First-principles data

Compound, Case, Method, Remark, Result
"bare Si(111), with adatoms and rest atoms (2×2)", "surface Si atom (bonded to 4 Si; 1.1 Å below the adsorbate-free surface's top heavy atom; one of 2 alike) beside reacted AlMe2Cl (split into CH3AlCl (on Si) and CH3 (on Si)), at a coverage of 0.65/nm²", PBEsol ΔSCF on r2SCAN+rVV10 geometries, "its lab check passed, but had no case like this; the real surface's full reconstruction is left out; other products may be lower", "Si 2p3/2 core ionization energy (relative to the vacuum level of the surface with no adsorbate, calibrated using one experimental peak) 104.27 eV; binding energy offset of the silicon 2p3/2 photoemission peak from the substrate's own peak 0.05 eV"
bare C54-TiSi2(001), "surface Si atom (bonded to Si and 4 Ti, and to Hf of the adsorbate; level with the adsorbate-free surface's top heavy atom; one of 2 alike) beside intact adsorbed Hf(NEtMe)4, coverage 0.64 per nm²", r2SCAN ΔSCF on r2SCAN+rVV10 geometries, "its lab check passed, but had no case like this; the thin slab distorts; the surface is metastable, as it has a lower form", BE(Si 2p3/2) relative to the Fermi edge with single-line experimental calibration 98.93 eV; binding energy offset of the silicon 2p3/2 photoemission peak from the substrate's own peak -0.05 eV; initial-state contribution to the Si 2p3/2 core-level shift relative to the substrate peak 0.07 eV; Si 2p3/2 final-state shift vs. the substrate line -0.12 eV
"clean (0001) surface of α-quartz SiO2, reconstructed into siloxane bridges", "surface Si atom (bonded to 4 O, and to O of the adsorbate; 0.3 Å below the adsorbate-free surface's top heavy atom) beside intact adsorbed AlMe2(OiPr), at a coverage of 0.70/nm²", r2SCAN ΔSCF on r2SCAN+rVV10 geometries, "its lab check passed, but had no case like this", "Si 2p3/2 core ionization energy (relative to the vacuum level of the surface with no adsorbate, calibrated using one experimental peak) 109.08 eV; binding energy offset of the silicon 2p3/2 photoemission peak from the substrate's own peak 0.10 eV; initial-state contribution to the Si 2p3/2 core-level shift relative to the substrate peak 0.31 eV; Si 2p3/2 final-state shift vs. the substrate line -0.21 eV"
clean (111) surface of copper, "Si atom (bonded to N and 3 C) of intact adsorbed trimethyl(pyrrolidino)silane, at a coverage of 0.67/nm²", PBEsol ΔSCF on r2SCAN+rVV10 geometries, "its lab check passed, but had no case like this", BE(Si 2p3/2) relative to the Fermi edge with single-line experimental calibration 100.69 eV
bare TiN(100), "Si atom (bonded to Ti of the surface) of intact adsorbed SiI4, coverage 0.86 per nm²", RPBE ΔSCF on r2SCAN+rVV10 geometries, "its lab check passed, but had no case like this; partly dissociated, with a bond stretched by over 18%; at best metastable, as a reacted form is lower", BE(Si 2p3/2) relative to the Fermi edge with single-line experimental calibration 99.50 eV
"hydroxylated (-111) surface of monoclinic HfO2 (2.3 terminal OH/nm², 2.3 bridging OH/nm², 2.3 H2O/nm²)", "Si atom (in Cl4Si2; bonded to 3 Cl and Si) of reacted Si2Cl6 (split into Cl4Si2 (on O) and 2 × Cl (on Hf)), at a coverage of 0.76/nm²", PBEsol ΔSCF on r2SCAN+rVV10 geometries, "its lab check passed, but had no case like this; other products may be lower", "Si 2p3/2 core ionization energy (relative to the vacuum level of the surface with no adsorbate, calibrated using one experimental peak) 107.26 eV"
Si0.5Ge0.5(100)-(2×1) with the dangling bond of every dimer atom saturated by one Cl, "surface Si atom (bonded to 3 Ge, and to O of the adsorbate; 3.3 Å below the adsorbate-free surface's top heavy atom) beside reacted RuO4 (split into O2Ru (on Ge and Si), O (on Ge and Si) and O (on Si)), at a coverage of 0.82/nm²", PBEsol ΔSCF on r2SCAN+rVV10 geometries, "its lab check passed, but had no case like this; one random arrangement of the alloy; other products may be lower", "Si 2p3/2 core ionization energy (relative to the vacuum level of the surface with no adsorbate, calibrated using one experimental peak) 106.26 eV; binding energy offset of the silicon 2p3/2 photoemission peak from the substrate's own peak 0.90 eV"
clean 4H-SiC(11-20) surface, "surface Si atom (bonded to 3 C, and to Cl of the adsorbate; 0.1 Å below the adsorbate-free surface's top heavy atom; Si-C 1.78 to 1.87 Å, Si-adsorbate Cl 2.21 Å) beside intact adsorbed HfCl4, at a coverage of 0.93/nm²", HSE06 ΔSCF on r2SCAN+rVV10 geometries, "its lab check passed, but had no case like this", "Si 2p3/2 core ionization energy (relative to the vacuum level of the surface with no adsorbate, calibrated using one experimental peak) 106.33 eV; binding energy offset of the silicon 2p3/2 photoemission peak from the substrate's own peak 0.77 eV"